Computed values

Within PBEsol, the (31-1) surface of Hf5Zr2N2 (C2/m) is found to have a vacuum work function of 4.24 eV.
Within r2SCAN, the (110) surface of Hf2Ni2Pd (I4/mmm) (no spin) is found to have a vacuum work function of 4.06 eV.
The (11-21) surface of YRu3Si2 (P6/mmm) was studied in r2SCAN, where its vacuum work function equals 4.52 eV.
The (100) surface of Zr3TaSi2 (Fmm2) was studied in r2SCAN, where its vacuum work function equals 4.30 eV.
Within r2SCAN, a (332)-oriented Nb2Si surface (I4/mcm, #140) is found to have a vacuum work function of 4.19 eV.
Within r2SCAN, a (100)-oriented FeSi2Tb surface (P2_1/m, #11) (another cut) is found to have a vacuum work function of 3.05 eV.
a (201)-oriented IrSiSr2 surface (Pnma, #62) was studied in r2SCAN, where its vacuum work function equals 2.89 eV.
Within r2SCAN, a (170)-oriented CaIn2Pd surface (Cmcm, #63) is found to have a vacuum work function of 3.41 eV.
a (100)-oriented AgCaMg surface (Pnma, #62) was studied in r2SCAN+rVV10, where its vacuum work function equals 2.88 eV.
a (311)-oriented cubic Laves phase HfW2 surface was studied in r2SCAN, where its vacuum work function equals 4.04 eV.
Within r2SCAN, a (001)-oriented LiN5Ti4 surface (I4/m, #87) is found to have a vacuum work function of 3.31 eV.
Within r2SCAN, a (010)-oriented Al4Co surface (Cmmm, #65) (no spin) is found to have a vacuum work function of 3.83 eV.